DFT results

compound; space group; case; functional; remark; result
ordered TiS1.25Te0.75; #156; +2.4% [11-20] uniaxial strain; r²SCAN+D3(BJ); -; lowest optical phonon frequency at Γ (imaginary shown as negative) 15.37 cm⁻¹
Al4InNAs4; Imm2; -; hybrid DFT (HSE06); -; CBM effective mass 0.14 m₀
SrK2S2; P-3m1; -; DFT (r2SCAN); doubtful: it includes the strain energy of another functional's geometry; formation energy per atom -1.66 eV/atom
FeCuSb; #129; -; PET-OMat-S (machine-learned potential); without LO-TO splitting; ω_max(Γ) 237 cm⁻¹